Calculated properties

* CdInGaO4 [Imma], (100)-plane biaxial strain: -2.25%: PBE volume 12.9 Å³/atom